anatase TiO2 co-doped with 1 Al on Ti and 1 F on O sites per 8 formula units (most stable configuration found, fully relaxed cell, monoclinic Cm, parent anatase axes with a ≤ b, monodomain, constant strain, T = 0 K) was studied in r²SCAN+rVV10 with PBEsol's Born charges and ε∞ (remark: this method missed its lab check), where its isotropic average of the static dielectric tensor equals 39.1, its static dielectric constant along a equals 48.0, its total (electronic + ionic) dielectric constant along b equals 46.7 and its c-axis static dielectric constant equals 22.7.

Within r²SCAN+rVV10 with PBEsol's Born charges and ε∞, PbTiO3 perovskite ((001) film at +1% biaxial strain, space group Amm2, pseudocubic axes a ≤ b, single domain at 0 K and fixed strain) (remark: this method missed its lab check; the cell is polar, so this may be a frozen ferroelectric's response) is found to have an isotropic average of the static dielectric tensor of 225, a zero-frequency dielectric constant for E ⊥ film plane of 181, a static dielectric constant along a of 247, a total (electronic + ionic) dielectric constant along b of 247 and a c-axis static dielectric constant of 181.

Within r2SCAN, polar orthorhombic HfO2 (Pca2₁) with N on 3.12% of anion sites, charge-compensated by vacancies on 1.56% of O sites (epitaxial (111) film, in-plane biaxial strain of +2%, Hf32O61N2 supercell) (remark: not checked against measurements) is found to have an average clamped static dielectric constant of 24.2, an εzz^S (static, z along the film normal) of 22.0, an orientationally averaged ε∞ of 4.76, a static relative permittivity εr along the long axis a at constant strain of 20.8, a clamped static relative permittivity along b of 25.6 and a static dielectric constant along the polar c axis at fixed strain of 26.3.

Within LDA, Si-doped, O-deficient polar orthorhombic Pca2_1 ZrO2 with Si on 3.12% of cation sites and uncompensated vacancies on 1.56% of O sites (relaxed lattice parameters and positions (zero stress), one Zr31SiO63 SQS, no configurational averaging) (remark: not checked against measurements) is found to have an average clamped static dielectric constant of 25.0, an orientationally averaged ε∞ of 5.95, a static relative permittivity εr along the long axis a at constant strain of 21.4, a clamped static relative permittivity along b of 27.0 and a static dielectric constant along the polar c axis at fixed strain of 26.7.

monoclinic ZrO2 (P21/c) alloyed with Ce at 6.25% of the metal sites (+3% biaxial strain relative to the polar phase's (111) plane, lowest-energy orientation for this phase, one Zr30Ce2O64 SQS cell) was studied in r²SCAN+rVV10 (remark: not checked against measurements), where its average clamped static dielectric constant equals 22.6, its clamped out-of-plane static dielectric constant, long axis tilted ~55° and 2-fold axis ~55° from the film normal, the normal lying within the obtuse angle equals 22.8, its orientationally averaged ε∞ equals 5.14, its lowest principal clamped static permittivity ε^S equals 19.0, its intermediate principal clamped static permittivity ε^S equals 23.5 and its largest principal static dielectric constant at fixed strain equals 25.2.

Pca2₁ ZrO2 with 6.25% Dy on cation sites, compensated by vacancies on 1.56% of O sites (relaxed lattice parameters and positions (zero stress), one Zr30Dy2O63 SQS, no configurational averaging) was studied in PBEsol, where its average clamped static dielectric constant equals 26.6, its static relative permittivity εr along the long axis a at constant strain equals 22.4, its clamped static relative permittivity along b equals 28.4 and its static dielectric constant along the polar c axis at fixed strain equals 29.1.

Within r2SCAN, Mg-doped tetragonal (P42/nmc) HfO2 with Mg on 3.12% of cation sites and compensating vacancies on 1.56% of O sites (0% biaxial strain relative to the polar phase's (001) plane, lowest-energy orientation for this phase, one Hf31MgO63 SQS cell) (remark: the same calculation in r2SCAN+rVV10 missed its lab check; the tetragonal cell is distorted, and is tetragonal only on average) is found to have an average clamped static dielectric constant of 27.1, a static εzz at fixed strain, z along the film normal and the fourfold axis normal to z of 32.8, a lowest principal clamped static permittivity ε^S of 19.8, an intermediate principal clamped static permittivity ε^S of 27.2 and a largest principal static dielectric constant at fixed strain of 34.3.

Within r2SCAN, tetragonal (P42/nmc) HfO2 with Gd on 6.25% of the cation sites, Ce on 3.12% of the cation sites and compensating vacancies on 1.56% of the O sites (stress-free, one quasi-random Hf29Gd2CeO63 cell) (remark: the same calculation in r2SCAN+rVV10 missed its lab check; the tetragonal cell is distorted, and is tetragonal only on average; the cell is held, and may deform if free; linear only in small fields) is found to have an average clamped static dielectric constant of 37.9, a lowest principal clamped static permittivity ε^S of 20.2, an intermediate principal clamped static permittivity ε^S of 38.4 and a largest principal static dielectric constant at fixed strain of 55.0.

rutile TiO2 with 1 Mg substituting for Ti and 1 Mg interstitial per 16 formula units (lowest-energy ordering found, stress-free Cm structure, ideal rutile setting with a ≤ b, clamped single-domain response at 0 K) was studied in LDA (remark: the same calculation in r2SCAN+rVV10 missed its lab check; the rutile cell can't hold a distortion that may lower it; undoped rutile TiO2 comes out much too soft), where its isotropic average of the static dielectric tensor equals 69.7, its static dielectric constant along a equals 62.5, its total (electronic + ionic) dielectric constant along b equals 60.7 and its c-axis static dielectric constant equals 85.9.

Within LDA, polar orthorhombic (Pca21) Hf0.5Zr0.5O2 with Sc on 6.25% of the cation sites and compensating vacancies on 1.56% of the O sites ((001) film at +3% biaxial strain, one quasi-random Hf15Zr15Sc2O63 cell) (remark: not checked against measurements) is found to have an average clamped static dielectric constant of 25.9, an εzz^S (static, z along the film normal) of 26.0, an orientationally averaged ε∞ of 5.28, a static relative permittivity εr along the long axis a at constant strain of 22.0, a clamped static relative permittivity along b of 29.6 and a static dielectric constant along the polar c axis at fixed strain of 26.0.

SrTiO3 perovskite ((110) film at +1% biaxial strain, space group Cc, pseudocubic axes a ≤ b, single domain at 0 K and fixed strain) was studied in LDA (remark: the same calculation in r2SCAN+rVV10 missed its lab check; the cell is polar, so this may be a frozen ferroelectric's response; omits the quantum motion that keeps real SrTiO3 non-polar), where its isotropic average of the static dielectric tensor equals 510, its zero-frequency dielectric constant for E ⊥ film plane equals 417, its static dielectric constant along a equals 600, its total (electronic + ionic) dielectric constant along b equals 600 and its c-axis static dielectric constant equals 331.

t-ZrO2 (space group P42/nmc) with 12.5% Ce placed in adjacent cation planes in turn, the planes perpendicular to b of the polar phase (fully relaxed Zr28Ce4O64 supercell) was studied in PBEsol (remark: the same calculation in r2SCAN+rVV10 missed its lab check), where its average clamped static dielectric constant equals 49.0, its lowest principal clamped static permittivity ε^S equals 22.5, its intermediate principal clamped static permittivity ε^S equals 58.4 and its largest principal static dielectric constant at fixed strain equals 66.3.

Within r²SCAN+rVV10 with PBEsol's Born charges and ε∞, perovskite SrTiO3 with 2 Y substituting for Ti and 1 O vacancy per 4 formula units (0 K clamped monodomain response, lowest-energy atomic arrangement found, zero-stress geometry in Pm, axes apc ≤ bpc ≤ cpc) (remark: this method missed its lab check; omits the quantum motion that keeps real SrTiO3 non-polar) is found to have an isotropic average of the static dielectric tensor of 20.6, a static dielectric constant along a of 24.1, a total (electronic + ionic) dielectric constant along b of 21.3 and a c-axis static dielectric constant of 16.5.

the tetragonal polymorph of ZrO2 (P42/nmc) (pinned to the (001) surface mesh of the polar phase at -1% biaxial strain, own lowest-energy film orientation) was studied in r2SCAN (remark: the same calculation in r2SCAN+rVV10 missed its lab check), where its average clamped static dielectric constant equals 49.5, its static εzz at fixed strain, z along the film normal and the fourfold axis normal to z equals 69.2, its lowest principal clamped static permittivity ε^S equals 17.9, its intermediate principal clamped static permittivity ε^S equals 61.3 and its largest principal static dielectric constant at fixed strain equals 69.2.

Within r²SCAN+rVV10, Pca2₁ Hf0.75Zr0.25O2 with 12.5% La on cation sites, compensated by vacancies on 3.12% of O sites (relaxed lattice parameters and positions (zero stress), one Hf21Zr7La4O62 SQS, no configurational averaging) is found to have an average clamped static dielectric constant of 25.2, a static relative permittivity εr along the long axis a at constant strain of 23.0, a clamped static relative permittivity along b of 24.4 and a static dielectric constant along the polar c axis at fixed strain of 28.3.

Within r2SCAN, Al-doped tetragonal (P42/nmc) Hf0.5Zr0.5O2 with Al on 6.25% of cation sites and compensating vacancies on 1.56% of O sites (0% biaxial strain relative to the polar phase's (001) plane, lowest-energy orientation for this phase, one Hf15Zr15Al2O63 SQS cell) (remark: the same calculation in r2SCAN+rVV10 missed its lab check; the tetragonal cell is distorted, and is tetragonal only on average; functionals disagree widely) is found to have an average clamped static dielectric constant of 27.4, a static εzz at fixed strain, z along the film normal and the fourfold axis normal to z of 33.8, a lowest principal clamped static permittivity ε^S of 18.0, an intermediate principal clamped static permittivity ε^S of 29.7 and a largest principal static dielectric constant at fixed strain of 34.6.

monoclinic ZrO2 (P21/c) alloyed with Si at 6.25% of the metal sites (relaxed lattice parameters and positions (zero stress), one Zr30Si2O64 SQS, no configurational averaging) was studied in r2SCAN, where its average clamped static dielectric constant equals 19.1, its lowest principal clamped static permittivity ε^S equals 16.3, its intermediate principal clamped static permittivity ε^S equals 19.5 and its largest principal static dielectric constant at fixed strain equals 21.4.

monoclinic HfO2, space group P21/c, doped with manganese (6.25% of cation sites) and containing 3.12% compensating oxygen vacancies (relaxed lattice parameters and positions (zero stress), one Hf30Mn2O62 SQS, no configurational averaging) was studied in r²SCAN+rVV10, where its average clamped static dielectric constant equals 16.8, its lowest principal clamped static permittivity ε^S equals 14.5, its intermediate principal clamped static permittivity ε^S equals 17.6 and its largest principal static dielectric constant at fixed strain equals 18.4.

Within PBEsol, boron-doped TiO2 anatase (2 B in place of titanium and 1 vacant oxygen site in 16 formula units) (lowest-energy config. found, stress = 0, SG P-1, ideal anatase axes, a ≤ b, single domain, const. strain, T = 0 K) (remark: the same calculation in r2SCAN+rVV10 missed its lab check) is found to have an isotropic average of the static dielectric tensor of 34.8, a static dielectric constant along a of 41.4, a total (electronic + ionic) dielectric constant along b of 39.5 and a c-axis static dielectric constant of 23.5.

Ti-substituted Pca2₁ ZrO2, 18.8% of cation sites (relaxed lattice parameters and positions (zero stress), one Zr26Ti6O64 SQS, no configurational averaging) was studied in PBEsol, where its average clamped static dielectric constant equals 34.4, its static relative permittivity εr along the long axis a at constant strain equals 26.5, its clamped static relative permittivity along b equals 38.9 and its static dielectric constant along the polar c axis at fixed strain equals 37.6.

t-ZrO2 (space group P42/nmc) with 12.5% Ta on the cation sublattice and 3.12% compensating cation vacancies per cation site (relaxed lattice parameters and positions (zero stress), one Zr27Ta4O64 SQS, no configurational averaging) was studied in PBEsol (remark: the same calculation in r2SCAN+rVV10 missed its lab check; the tetragonal cell is distorted, and is tetragonal only on average; the atoms moved further after the cell was relaxed, which leaves some stress), where its average clamped static dielectric constant equals 39.2, its lowest principal clamped static permittivity ε^S equals 23.6, its intermediate principal clamped static permittivity ε^S equals 41.6 and its largest principal static dielectric constant at fixed strain equals 52.3.

Within r2SCAN, monoclinic P21/c ZrO2 co-doped with Si (6.25%) and Ce (6.25%) on the cation sublattice (relaxed lattice parameters and positions (zero stress), one Zr28Si2Ce2O64 SQS, no configurational averaging) (remark: the monoclinic phase is strongly distorted) is found to have an average clamped static dielectric constant of 20.3, a lowest principal clamped static permittivity ε^S of 17.6, an intermediate principal clamped static permittivity ε^S of 20.3 and a largest principal static dielectric constant at fixed strain of 23.0.

rs-MgO (16-f.u. supercell, 4 Mg replaced with Be) (one quasi-random cell, (001) film at -2% biaxial strain, space group P1, pseudocubic axes a ≤ b, single domain at 0 K and fixed strain) was studied in LDA (remark: the same calculation in r2SCAN+rVV10 missed its lab check; r2SCAN+rVV10 misses the rise in permittivity seen in real (Be,Mg)O films), where its isotropic average of the static dielectric tensor equals 10.3, its zero-frequency dielectric constant for E ⊥ film plane equals 11.8, its static dielectric constant along a equals 8.88, its total (electronic + ionic) dielectric constant along b equals 10.2 and its c-axis static dielectric constant equals 11.8.

anatase TiO2 with 1 In for Ti and 1 F for O in 8 formula units (lowest arrangement found, stress-free, space group Cmm2, the ideal anatase cell's axes a ≤ b, single domain at 0 K and fixed strain) was studied in r²SCAN+rVV10 with PBEsol's Born charges and ε∞ (remark: this method missed its lab check), where its isotropic average of the static dielectric tensor equals 46.9, its static dielectric constant along a equals 42.1, its total (electronic + ionic) dielectric constant along b equals 75.0 and its c-axis static dielectric constant equals 23.6.